DFT results

We ran DD-PBE0 on HSE06 geometries on a Ge_{N} center in GaN (charge 0, spin 1/2, about C1 symmetry, nucleus: N with 4 Ga at 1.93 to 1.97 Å, 3.27 Å from the atom with the most spin) and found that its ¹⁴N Fermi contact hyperfine constant is 11.9 MHz, its axial part b of the ¹⁴N hyperfine interaction (A∥ = a_iso + 2b) is 3.75 MHz, its ¹⁴N quadrupole coupling constant e²qQ/h is 0.38 MHz and its local spin population from Voronoi analysis is 0.072 electrons.
When a Pt_{i} center in β-Si3N4 (charge -1, spin 1/2, about C3h symmetry, nucleus: N with 3 Si at 1.73 to 1.74 Å, 5.42 Å from the atom with the most spin, mean of 6 alike) is calculated with r2SCAN on HSE06 geometries (remark: this charge is never the stable one; in a test radical the isotropic part was over 25% off the all-electron value), the ¹⁴N Fermi contact hyperfine constant is 1.04 MHz and the axial part b of the ¹⁴N hyperfine interaction (A∥ = a_iso + 2b) is 0.13 MHz.
We ran HSE on the V_{N}-C_{N} associate in AlN (charge +3, spin 1/2, about Cs symmetry, nucleus: N with 4 Al at 1.88 to 1.92 Å, 3.08 Å from the atom with the most spin, mean of 2 alike) and found that its ¹⁴N Fermi contact hyperfine constant is 6.23 MHz, its axial part b of the ¹⁴N hyperfine interaction (A∥ = a_iso + 2b) is 3.53 MHz, its ¹⁴N quadrupole coupling constant e²qQ/h is 0.47 MHz, its ηQ is 0.02, its local spin population from Voronoi analysis is 0.064 electrons and its site-projected net spin of s character (PAW sphere) is 0.003 electrons.